{"compound": "SiO2 on Si0.5Ge0.5(001) coherently strained to Si", "system": "Si dangling bond (backed by two Si and one Ge, a centre of the Pb family) near the interface, 0.9 Å into the Si0.5Ge0.5 from interface 1, total charge 0, reaction: Si-H + HF → Si-F + H2", "method": "HISS", "remark": "one path at one site in one model; the products have a lower arrangement; not checked against measurements", "reverse barrier [eV]": 2.11, "reaction energy (final less initial state) [eV]": -0.37}
{"compound": "otherwise clean Si(001)-2×1, with one Ge atom just under the site", "system": "reaction SiH2Cl* → SiH2* + Cl* (decomposition of an adsorbed fragment; the group's Cl moves to a surface Si atom that is three or more bonds from its site, and its Si atom bonds to a surface Si atom that is two bonds from its site) at the two atoms of one dimer (Si-SiH2Cl and Si-Cl), 2.36 nm² cell", "method": "rev-vdW-DF2//r2SCAN+rVV10", "remark": "r2SCAN+rVV10 missed its lab check on barriers; a state with two lone dangling bonds may have a lower, spin-polarized form; the reference surface relaxed to a lower form", "reverse barrier [eV]": 0.82}
{"compound": "threefold-coordinated As with a dangling bond, bonded to one As, one Ga and one In, near the interface of Al2O3 on the As-terminated In0.5Ga0.5As(001) surface", "system": "1.4 Å into the In0.5Ga0.5As from interface 2, the lower As-terminated (001) face of In0.5Ga0.5As against Al2O3, total charge 0, reaction: As-H → H in one of that atom's back bonds", "method": "HISS", "remark": "one path at one site in one model; the bonds that change differ from those named; not checked against measurements", "reverse barrier [eV]": 1.67}
{"compound": "dimer-reconstructed Ge(100)-(2×1) surface with each dimer atom capped by one Br", "system": "etch step F(g) → F (on its neighbour Ge), with none of the surface's bonds parted (the first reaction of F• near the Ge-Ge back bond of (*Ge)2GeBr2; once the site has reacted with 1 Br2), lateral cell area of 1.28 nm²", "method": "HSE06-D3(BJ)//r2SCAN+rVV10", "remark": "this method missed its lab check on barriers; a barrierless path may exist; another bond may react more easily; includes the strain of a crowded layer; its electronic state is in doubt; one ligand starts as a bridge to another atom; semilocal DFT tends to lower or remove radicals' barriers; the etchant has already bound at the start; the saddle covers only part of the step; the saddle may be that of another motion", "reverse barrier [eV]": 0.21}
{"compound": "Si(111) covered by 1 ML Cl (one per top Si atom)", "system": "etch step (*Si)2SiCl2 + Cl(g) → (*Si)SiCl3 + *Si• (Cl• breaking the Si-Si back bond; once the site has reacted with 1 Cl2), lateral cell area of 1.15 nm²", "method": "RPBE//r2SCAN+rVV10", "remark": "r2SCAN+rVV10 missed its lab check on barriers; an adsorbed atom starts beneath the surface; includes the strain of a crowded layer; its electronic state is in doubt; other bonds change too; semilocal DFT tends to lower or remove radicals' barriers", "reverse barrier [eV]": 2.58}
{"compound": "bare siloxane-terminated α-quartz SiO2(0001)", "system": "reaction Ta(NMe2)5 → Ta(NMe2)4* + NMe2* (dissociative adsorption), periodic cell with a 1.44 nm² cross section", "method": "RPBE//r2SCAN+rVV10", "remark": "r2SCAN+rVV10 missed its lab check on barriers; another bond may react more easily; may be largely strain", "reverse barrier [eV]": 0.42}
{"compound": "bare SnO2 rutile (110)", "system": "etch step CCl4(g) → CCl3 (near the surface, with no covalent bond to it) + Cl (on 1 Sn), where the CCl3 is held as a cation (CCl4 breaking its C-Cl bond), periodic slab with a lateral area of 1.29 nm²", "method": "RPBE//r2SCAN+rVV10", "remark": "not checked against measurements; sensitive to the slab's thickness; the product is barely a minimum", "reverse barrier [eV]": -0.01}
{"compound": "β-Si3N4(0001) with NH2 and NH coverages of 6.0 and 6.0 nm⁻²", "system": "etch step (*N)SiF3 + SF4(g) → *N(SF3) + SiF4(g) (SF4 breaking the last Si-N back bond; once the site has reacted with 2 HF; the site also has a dative bond), periodic slab with a lateral area of 1.50 nm²", "method": "r2SCAN+rVV10", "remark": "this method missed its lab check on barriers; a higher saddle may lie on the way; other bonds change too; the reference surface relaxed to a lower form; the saddle covers only a later part of the step; the saddle covers only part of the step", "reverse barrier (from an intermediate) [eV]": 1.17}
{"compound": "V_O near the nitrided SiO2/polar-face 4H-SiC interface", "system": "5.6 Å into the amorphous SiO2 from interface 1, the Si face, (0001), of 4H-SiC against nitrided SiO2, total charge 0, reaction: Si-Si + HF → Si-F + H-Si", "method": "r²SCAN", "remark": "one path at one site in one model; may include a change elsewhere in the stack; more than one step, with one saddle converged; not checked against measurements", "reverse barrier [eV]": 4.10}
{"compound": "NH2- and H-covered GaN(10-10), each outermost Ga bearing one NH2 and each outermost N one H", "system": "reaction NH2* + H2S → SH* + NH3 (surface group's replacement), 0.99 nm² slab cell", "method": "RPBE//r2SCAN+rVV10", "remark": "not checked against measurements; a higher saddle may lie on the way; the saddle covers only a later part of the step; the saddle covers only part of the step", "reverse barrier (from the adsorbed products) [eV]": 1.38}
{"compound": "clean (0001) surface of the α polymorph of Al2O3", "system": "reaction AlMe2* → AlMe* + Me* (further dissociation; following AlMe3 → AlMe2* + Me*; the grafted Al is bonded to three O of the surface), 1.37 nm² slab cell", "method": "HSE06-D3(BJ)//r2SCAN+rVV10", "remark": "not checked against measurements; other bonds change too", "reverse barrier [eV]": 0.44}
{"compound": "hydroxylated wurtzite ZnO(0001) surface with a bridging OH density of 5.6 nm⁻²", "system": "reaction OH* + EtOH → OEt* + H2O (surface group's replacement), 1.08 nm² slab cell", "method": "HSE06-D3(BJ)//r2SCAN+rVV10", "remark": "not checked against measurements; a barrierless path may exist; a higher saddle may lie on the way; a lower path may exist; the polar slab has an unscreened field; the product isn't quite the equation's; the saddle covers only a later part of the step; the saddle covers only part of the step", "reverse barrier (from the adsorbed products) [eV]": 0.03}
{"compound": "amorphous InGaZnO4 with 6.9 OH per nm²", "system": "reaction O-Hf(NMe2)3* + H2O → O-Hf(NMe2)2(OH)* + HNMe2 (co-reactant's ligand exchange; following O-H* + Hf(NMe2)4 → O-Hf(NMe2)3* + HNMe2; the grafted Hf is bonded to one O and one OH of the surface), 1.16 nm² cell", "method": "r2SCAN+rVV10", "remark": "this method missed its lab check on barriers; a barrierless path may exist; a higher saddle may lie on the way; one patch of a glass that a learned potential made; other bonds change too; the saddle covers only a later part of the step; the saddle covers only part of the step", "reverse barrier (from the adsorbed products) [eV]": 0.66}
{"compound": "a-ZrO2/a-Al2O3 interface with a nearby oxygen vacancy", "system": "5.2 Å into the amorphous Al2O3 from interface 1, total charge +2, reaction: H in the O vacancy + H on a nearby anion → the vacancy + H2", "method": "HSE", "remark": "one path at one site in one model; the vacancy has moved by the end; the end differs between HSE06 and r2SCAN; not checked against measurements", "reverse barrier [eV]": 2.89, "reaction energy (final less initial state) [eV]": -1.85}
{"compound": "fluorinated monoclinic ZrO2(-111) (F: 18.0 nm⁻²)", "system": "etch step HF(g) → F (on 1 Zr) + H (on 1 O), with the surface's Zr-F and Zr-F formed, and O-Zr and Zr-F parted (HF splitting its H-F bond, starting over Zr and O), periodic slab with a lateral area of 1.33 nm²", "method": "rev-vdW-DF2//r2SCAN+rVV10", "remark": "not checked against measurements; a higher saddle may lie on the way; the saddle covers only a later part of the step; the saddle covers only part of the step; the surface is metastable, as it has a lower form", "reverse barrier [eV]": 0.19}
{"compound": "bare In0.5Ga0.5As(110)", "system": "etch step *AsH2 + *AsH → *As + AsH3(g) (AsH3 forming from AsH2 and a neighbouring AsH; once the site has reacted with 3 HCl), 1.46 nm² cell", "method": "rev-vdW-DF2//r2SCAN+rVV10", "remark": "not checked against measurements; a higher saddle may lie on the way; the alloy is an ordered stand-in; the initial surface may have a lower form; the product's form varies between like surfaces; the saddle covers only a later part of the step; the saddle covers only part of the step", "reverse barrier (from the adsorbed products) [eV]": 0.54}